DFT results

Calculations on a (101) slab of Ti5AlPb2 [I4/mcm] (9.3 Å film) with WC (remark: doubtful: it includes the strain energy of another functional's geometry) yield an E_surf of 1.73 J/m^2.
With HSE03, we obtain for Ca2RhNiGe2 [P-4m2] an electronic density of states near the Fermi level (within about 0.4 eV) of 0.664 states/eV per atom.
Calculations on a neutral vacancy on the tantalum sublattice (VTa) (site 1 of 2) in a sheet of Ta2W2MoS10 (30-atom cell) with r²SCAN yield a work function φ of 5.89 eV.
With GGA-PBEsol, we obtain for CaMgCu [P-62m] an electronic density of states near the Fermi level (within about 0.2 eV) of 0.607 states/eV per atom.
Calculations on Li3PTe2Se2 [Pc] with GGA-PBEsol yield a polycrystalline P-wave velocity of 2.824 km/s, a S-wave velocity of the polycrystalline material of 1.231 km/s and a θD from elastic constants of 140.6 K.
With r²SCAN, we obtain for Au substituting for Ni in NiO [Fm-3m] (12.5% Au) (remark: not the ground state) a unit cell dimension a of 4.260 Å, a ⟨dNN⟩ (dopant site, 6-fold coordination) of 2.306 Å and a ΔV/V (per-atom volumes) of 5.173 %.
Calculations on a (100) slab of Pd2Au6Al [C2/m] (21.1 Å film) with HISS yield an electronic density of states near the Fermi level (within about 0.2 eV) of 0.239 states/eV per atom.
Calculations on a (001) slab of CsAuTeSe2 [C2/c] (7.3 Å film) with GGA-PBEsol yield an electron affinity (EA) of 3.43 eV.
With DFT-LDA, we obtain for an yttrium substitutional (YCr) (12-fold site) in delta-chromium (1 in 32) (remark: doubtful: it includes the strain energy of another functional's geometry) a ΔE_sub of 4.27 eV.
Calculations on a boron atom occupying a carbon lattice site (BC) in Ba3RhC3N3 [P63/m] (1 in 12) with r²SCAN+D3(BJ) yield a ΔE_sub of -0.30 eV.
Calculations on RhRu6 [C2/m] with HSE yield a volume of 13.3 A^3/atom.
With mBEEF, we obtain for TiPdSi [Pnma] a theoretical HOMO-LUMO gap of 0.000 eV.
Calculations on Co3Al [P-6m2] with MS-PBEl yield a theoretical band gap of 0.00 eV.
Calculations on Co2Os2Ga [Cm] with r²SCAN yield a volume of 12.5 A^3/atom.
Calculations on La3Au4Sn2 [C2/m] with HSE yield a theoretical band gap of 0.00 eV.
Calculations on a (100) slab of RuNiGeSi [P21] (4.6 Å film) with GGA-PBEsol yield an E_surf of 2.18 J/m^2.